{"formula": "AgAuCuZn", "sg": "Pmmm, orthorhombic", "xc": "HSE06 hybrid DFT", "calculated band-gap energy [eV]": 0.00}
{"formula": "La4RuAu", "sg": "Cmmm, orthorhombic", "xc": "HSE06 hybrid DFT", "calculated band-gap energy [eV]": 0.00}
{"formula": "Ba2SrO3", "sg": "Immm, orthorhombic", "xc": "DD-r2SCANH", "calculated band-gap energy [eV]": 4.63}
{"formula": "post-perovskite CaSnO3", "case": "-1% [100] uniaxial strain", "expt.": "unstrained CaSnO3 (orthorhombic perovskite, Pnma): band gap 4.4 eV", "xc": "r2SCAN+D3(BJ)-ATM", "calculated band-gap energy [eV]": 3.50}
{"formula": "rhombohedral perovskite LaCrO3", "expt.": "LaCrO3 (Pnma): band gap 3.21 eV (powder)", "xc": "PBEsol+U", "remark": "not the ground state", "calculated band-gap energy [eV]": 2.07}
{"formula": "TeS2", "sg": "C2, monoclinic", "xc": "DD-RSH-CAM", "calculated band-gap energy [eV]": 1.90}
{"formula": "Ba3HfTi2O9", "sg": "P-3m1", "xc": "HSE12s", "calculated band-gap energy [eV]": 4.01}
{"formula": "α-Ti", "sg": "P6_3/mmc, hexagonal", "case": "+2% [0001] uniaxial strain", "expt.": "unstrained Ti (P63/mmc): band gap 0 eV (a metal, no gap)", "xc": "HSE06 hybrid DFT", "calculated band-gap energy [eV]": 0.00}